With MACE-MPA-0 (machine-learned potential), we obtain for Yb3LuCo8 (space group P-4m2) an E$_{form}$ of -0.14 eV per atom.

With MACE-MPA-0 (machine-learned potential), we obtain for Mo3Mn3Ir3SiGe2 (space group Imm2) an E$_{form}$ of -0.26 eV per atom.

Calculations on SrMg$_2$In$_2$ (space group I4/mmm) with BEEF-vdW yield an E$_{form}$ of -0.17 eV per atom.

Calculations on Ti$_3$Mo$_2$Co (space group P4/mmm) with r²SCAN yield an E$_{form}$ of -0.16 eV per atom.

With PBEsol, we obtain for Ca$_2$Au$_2$PSb (space group P3m1) an E$_{form}$ of -0.82 eV per atom.

With PBEsol, we obtain for Ca$_3$ZnV$_2$O$_8$ (space group R$\bar{3}$m) an E$_{form}$ of -2.48 eV per atom.

With r2SCAN+D3(BJ)-ATM, we obtain for YAgSSe (space group Cmm2) an E$_{form}$ of -1.54 eV per atom.

Calculations on Ba$_2$TiZrO$_6$ (space group Amm2) with LDA (remark: doubtful: it includes the strain energy of another functional's geometry) yield an E$_{form}$ of -3.57 eV per atom.

Calculations on LiHfPtIn (space group F$\bar{4}$3m) with PBEsol yield an E$_{form}$ of -0.77 eV per atom.

With HSE06, we obtain for SnSi2Ge (space group Cm) an E$_{form}$ of 0.10 eV per atom.

With HSE06, we obtain for LiCaBN$_2$ (space group I$\bar{4}$m2) an E$_{form}$ of -1.03 eV per atom.

Calculations on Sc$_2$Si$_2$Se$_7$ (space group C2/m) with r²SCAN yield an E$_{form}$ of -0.94 eV per atom.

With mBEEF, we obtain for Zr2PtPdGa2 (space group P-6m2) an E$_{form}$ of -0.97 eV per atom.

With rSCAN, we obtain for MgHf$_2$C (space group R3m) (remark: doubtful: it includes the strain energy of another functional's geometry) an E$_{form}$ of -0.58 eV per atom.

Calculations on ZrS$_2$ (space group Pca2$_1$) with AM05 yield an E$_{form}$ of -1.42 eV per atom. In the lab, ZrS2 (P-3m1) shows a formation enthalpy of -135.3 kcal/mol (298 K).

With PBEsol+D3(BJ), we obtain for Cs2NaInBr6 (space group Fm-3m) (remark: doubtful: it includes the strain energy of another functional's geometry) an E$_{form}$ of -1.68 eV per atom.